DFT results

Compound & Case & Functional & Remark & Result \\
\hline
amorphous InGaZnO_x (In/Ga/Zn molar ratio 2/1/2) & O atom (bonded to 3 In and 1 Ga at 2.00 to 2.37 Å), quenched, defect-free, sample ID 7 & LAK on r2SCAN geometries & such values missed their lab check; a learned potential made the glass & ¹⁷O quadrupole coupling constant (C_Q) 3.88 MHz \\
amorphous In-Ga mixed oxide with a molar In-to-Ga ratio of 2:1 & O atom (bonded to 5 In at 2.16 to 2.60 Å), quenched, defect-free, sample ID 3 & r2SCAN with semicore states & such values missed their lab check; a learned potential made the glass & ¹⁷O quadrupole coupling constant (C_Q) 1.93 MHz \\
amorphous InGaZnO_x (In/Ga/Zn molar ratio 1/4/1) & O atom (bonded to 3 Ga; to 4 Ga without the defect; 3.89 Å from the defect) at interstitial H (charge -1; as H on metal; nearest metals Ga at 1.6 Å, Zn at 2.4 Å, Ga at 2.8 Å, Zn at 2.9 Å and Ga at 3.0 Å) & LAK on r2SCAN geometries & such values missed their lab check; a learned potential made the glass; usually not the lowest form at this charge & ¹⁷O quadrupole coupling constant (C_Q) -4.06 MHz \\
amorphous InGaZnO_x (In/Ga/Zn molar ratio 1/3/6) & O atom (bonded to 2 Ga and 1 Zn; 3.64 Å from the defect) at interstitial H (charge +1; as a hydroxyl; nearest metals Ga at 2.2 Å, Zn at 2.3 Å, Zn at 2.3 Å, Zn at 2.7 Å and Zn at 2.8 Å) & HSE06 on r2SCAN geometries & such values missed their lab check; a learned potential made the glass; includes a lasting rearrangement of the glass & ¹⁷O quadrupole coupling constant (C_Q) 5.19 MHz \\
amorphous In-Ga mixed oxide with a molar In-to-Ga ratio of 1:5 & O atom (bonded to 1 In and 2 Ga at 1.82 to 2.39 Å), quenched, defect-free, sample ID 5 & r2SCAN with semicore states & such values missed their lab check; a learned potential made the glass & ¹⁷O quadrupole coupling constant (C_Q) 5.13 MHz \\
amorphous Ga-Zn mixed oxide with a molar Ga-to-Zn ratio of 1:5 & O atom (bonded to 4 Zn; 3.30 Å from the defect) at an O vacancy (charge 0; the missing O was bonded to 4 Zn; nearest metals Zn at 1.5 Å, Zn at 1.5 Å, Zn at 1.9 Å, Zn at 2.4 Å and Zn at 3.4 Å) & r2SCAN & such values missed their lab check; a learned potential made the glass & ¹⁷O quadrupole coupling constant (C_Q) 2.49 MHz; EFG asymmetry parameter η 0.36 \\
amorphous Ga-Zn mixed oxide with a molar Ga-to-Zn ratio of 1:1 & O atom (bonded to 1 Ga and 2 Zn; 3.20 Å from the defect) at an O vacancy (charge +2; the missing O was bonded to 1 Ga and 3 Zn; nearest metals Ga at 2.1 Å, Zn at 2.7 Å, Zn at 2.8 Å, Zn at 2.9 Å and Ga at 3.2 Å) & r2SCAN & such values missed their lab check; a learned potential made the glass; includes a lasting rearrangement of the glass & ¹⁷O quadrupole coupling constant (C_Q) 5.66 MHz; EFG asymmetry parameter η 0.26 \\
amorphous InGaZnO_x (In/Ga/Zn molar ratio 3/1/1) & O atom (bonded to 4 In; 3.49 Å from the defect) at an O vacancy (charge +2; the missing O was bonded to 2 In and 2 Zn; nearest metals Zn at 2.2 Å, In at 2.5 Å, Zn at 2.6 Å, In at 2.7 Å and Zn at 3.6 Å) & LAK on r2SCAN geometries & such values missed their lab check; a learned potential made the glass & ¹⁷O quadrupole coupling constant (C_Q) 3.31 MHz \\
amorphous InGaZnO_x (In/Ga/Zn molar ratio 2/1/1) & O atom (bonded to 2 In, 1 Ga and 1 Zn at 1.91 to 2.21 Å), quenched, defect-free, sample ID 8 & LAK on r2SCAN geometries & such values missed their lab check; a learned potential made the glass; the sign means little, as η is near 1 & ¹⁷O quadrupole coupling constant (C_Q) -2.93 MHz \\
amorphous Ga-Zn mixed oxide with a molar Ga-to-Zn ratio of 5:1 & O atom (bonded to 3 Ga; 2.77 Å from the defect) at an O vacancy holding one H (charge +1; as H on metal; the missing O was bonded to 3 Ga; nearest metals Ga at 1.9 Å, Ga at 2.0 Å, Ga at 2.3 Å, Ga at 3.4 Å and Ga at 3.4 Å) & r2SCAN & such values missed their lab check; a learned potential made the glass & ¹⁷O quadrupole coupling constant (C_Q) 5.17 MHz; EFG asymmetry parameter η 0.38 \\
amorphous Ga$_{2}$O$_{3}$ & O atom (bonded to 2 Ga; to 3 Ga without the defect; 2.53 Å from the defect) at an O vacancy (charge +2; the missing O was bonded to 3 Ga; nearest metals Ga at 2.4 Å, Ga at 2.5 Å, Ga at 2.7 Å, Ga at 3.1 Å and Ga at 3.7 Å) & HSE06 on r2SCAN geometries & such values missed their lab check; a learned potential made the glass; includes a lasting rearrangement of the glass & ¹⁷O quadrupole coupling constant (C_Q) 5.05 MHz \\
amorphous In-Ga-Zn oxide (In:Ga:Zn = 1:2:1) & O atom (bonded to 3 Ga; 2.74 Å from the defect) at an O vacancy with one H 3.9 Å away (charge -1; as H on metal; the missing O was bonded to 2 Ga and 1 Zn; the metals nearest to the vacant site are Ga at 1.3 Å, Ga at 2.1 Å, In at 2.1 Å, Ga at 3.3 Å and Ga at 3.4 Å) & r2SCAN & such values missed their lab check; a learned potential made the glass; metals trap two of the electrons, and in HSE06 such forms are almost never as stable as charge +1 & ¹⁷O quadrupole coupling constant (C_Q) 4.66 MHz; EFG asymmetry parameter η 0.39 \\
amorphous In-Ga-Zn oxide (In:Ga:Zn = 2:1:3) & O atom (bonded to 4 Zn; 3.52 Å from the defect) at an O vacancy holding one H (charge +1; as H on metal; the missing O was bonded to 1 In and 2 Zn; nearest metals Zn at 1.8 Å, In at 2.0 Å, Zn at 2.6 Å, Zn at 3.4 Å and Zn at 3.4 Å) & r2SCAN & such values missed their lab check; a learned potential made the glass & ¹⁷O quadrupole coupling constant (C_Q) -2.88 MHz; EFG asymmetry parameter η 0.42 \\
amorphous In-Ga-Zn oxide (In:Ga:Zn = 2:3:1) & O atom (bonded to 2 In and 1 Ga; 2.46 Å from the defect) at interstitial H (charge +1; as a hydroxyl; nearest metals In at 2.5 Å, In at 2.6 Å, In at 2.8 Å, In at 2.9 Å and Ga at 3.1 Å) & LAK on r2SCAN geometries & such values missed their lab check; a learned potential made the glass & ¹⁷O quadrupole coupling constant (C_Q) 5.26 MHz \\
amorphous Ga-Zn mixed oxide with a molar Ga-to-Zn ratio of 2:1 & O atom (bonded to 1 Ga and 3 Zn; 3.44 Å from the defect) at an O vacancy holding two H (charge +2; as one H on metal and a hydroxyl; the missing O was bonded to 2 Ga and 1 Zn; nearest metals Zn at 1.7 Å, Ga at 1.8 Å, Ga at 3.1 Å, Ga at 3.3 Å and Ga at 3.3 Å) & HSE06 on r2SCAN geometries & such values missed their lab check; a learned potential made the glass; includes a lasting rearrangement of the glass; the sign means little, as η is near 1 & ¹⁷O quadrupole coupling constant (C_Q) 1.80 MHz \\
amorphous InGaZnO_x (In/Ga/Zn molar ratio 10/1/1) & O atom (bonded to 2 In and 2 Zn; 3.84 Å from the defect) at interstitial H (charge -1; as a hydroxyl; nearest metals In at 2.7 Å, In at 2.8 Å, Zn at 2.9 Å, In at 3.2 Å and In at 3.3 Å) & HSE06 on r2SCAN geometries & such values missed their lab check; a learned potential made the glass; it may ionize in a larger cell; metals trap two of the electrons, and in HSE06 such forms are almost never as stable as charge +1 & ¹⁷O quadrupole coupling constant (C_Q) -2.49 MHz \\